Simulation summary

* ScZr₂Au₃Al₃ [Amm2, No. 38]: r2SCAN cell parameter a 4.114 Å, unit-cell edge length b 11.78 Å, c 6.872 Å, calculated density 8.972 g/cm³, mean nearest-neighbour distance 2.704 Å, shortest Zr–neighbor distance in the first coordination shell 2.874 Å
* CoAlNO [Pmc2₁, No. 26]: PBEsol (remark: not the ground state) formation energy from the elements -1.12 eV atom⁻¹
* SbS2 [C2/m]: mBEEF computed minimum direct band gap 1.772 eV
* Rh₂Pd [P3̄m1, No. 164]: RPA@PBEsol (remark: doubtful: it includes the strain energy of another functional's geometry) formation energy from the elements 0.06 eV atom⁻¹
* C18H8N4Te2 [C2/m], +1% biaxial strain in the (001) plane: rVV10 mean atomic volume 11.1 Å³ per atom
* Zr3CoPd2Ge3 [Amm2]: MACE-MPA-0 (machine-learned potential) wavenumber of the lowest-lying optical phonon at the Brillouin zone centre (negative if imaginary) 88.84 1/cm
* CrMo₄Ni [P3m1, No. 156]: PBEsol formation energy from the elements 0.39 eV atom⁻¹
* silver dimolybdate [P1̄, No. 2], biaxial ε∥ = -2%, (100) plane: HSE06 maximum distance from O to its first-shell neighbors 2.077 Å, perpendicular strain ε⊥ along the (100) normal 1.399 %
* NiTiSb2O8 [Cmmm]: SevenNet-0 (machine-learned potential) mean atomic volume 11.4 Å³ per atom
* Cu₂SnS₂Te [Imm2, No. 44]: GW (G₀W₀@HSE06) computed minimum direct band gap 0.545 eV
* Hf₆InBi [Pm3̄, No. 200], at the lattice parameters of Ti₆InBi: r²SCAN+rVV10 density of electronic states g(E) within roughly 0.2 eV on either side of the Fermi level 0.963 states/eV per atom
* calcium zirconate [Amm2, No. 38]: SevenNet-l3i5 (machine-learned potential) formation energy from the elements -3.12 eV atom⁻¹; vs expt.: CaZrO3 (Pnma): formation enthalpy = -1765.2 kJ/mol (298 K)
* Ti₄CuAl₅ [P4/mmm, No. 123]: LDA (remark: doubtful: it includes the strain energy of another functional's geometry) formation energy from the elements -0.39 eV atom⁻¹
* Sn₂Hg₂SeTe₃ [C2/m, No. 12]: PET-MAD-S 1.6 (machine-learned potential) GH 16.00 GPa, Hill-averaged Young's modulus 42.79 GPa, Poisson's ratio (Voigt–Reuss–Hill average) 0.337, polycrystalline longitudinal elastic wave velocity vl 2.887 km s⁻¹, speed of sound (shear waves, polycrystal) 1.431 km s⁻¹, θD from the mean sound velocity 155.2 K
* VSTe [R3̄m, No. 166]: rev-vdW-DF2 formation energy from the elements -0.67 eV atom⁻¹
* FeCoAl [P6₃/mmc, No. 194]: MACE-MPA-0 (machine-learned potential) mean atomic volume 12.1 Å³ per atom